Computed values

hybrid DFT (HSE06) run on xenotime-type HoAsO4 finished: formation energy = -2.51 eV per atom